## Cl at the Σ9 (221)[1-10] symmetric tilt grain boundary in fcc Cu, one solute atom per 0.77 nm²
r2SCAN results
remark: not checked against measurements
surface binding energy of the solute relative to a substitutional site in bulk Cu, negative for binding, at the most stable site on either fracture surface: -4.08 eV